Ca2AlNbO6 (Fm-3m) by r²SCAN => electronic permittivity by r2SCAN 4.25
Mo2Co3Si (P63/mmc), (11-22) surface, no spin by GGA-PBEsol => surface energy 3.06 J/m2
mercury cadmium telluride (HgCdTe₂) (P4̄m2), (001) facet by r²SCAN (remark: may be polar) => surface energy 0.92 J/m2
Ca2Pt4GaGe3 (P-4m2), (112) surface by r²SCAN => surface energy 0.93 J/m2
platinum gallium antimonide (Pt₂GaSb) (P6̄m2) by r²SCAN => shear modulus 46 GPa, Young's modulus 126 GPa
Hf7SnO16 (P1) by HSE => calculated band gap with spin-orbit coupling 5.15 eV
cobalt aluminum germanide (Co₆AlGe) (P4/mmm) by GGA-PBEsol => shear modulus 67 GPa, Young's modulus 182 GPa
CaSnTeO6 (P312) by the study of doping limits (r2SCAN, against HSE06's band edges) => n-type doping limit below the conduction-band bottom 0.23 eV, p-type doping limit above the valence-band top 2.07 eV